At the DFT (r2SCAN) level, TaRh3 [R-3m] shows an ε_2^inter(0.5 eV) of 78, an ε_2^inter(0.75 eV) of 44, an ε_2^inter(1 eV) of 36, an ε_2^inter(1.25 eV) of 30, an ε_2^inter(1.5 eV) of 28 and an ε_2^inter(2 eV) of 25. At the r2SCAN+rVV10 level, AgAlCl₅ [C2/c] shows a density of states effective mass for electrons of 7.0 m_0, an effective density of states in the conduction band at room temperature of 4.7e+20 cm⁻³, an E(next same-spin CB) − E(lowest CB) of 0.00 eV, a hole effective mass of 7.6 m_0, a m_h* (DOS) of 8.9 m_0 and a 300 K effective density of valence-band states N_V of 6.7e+20 cm⁻³.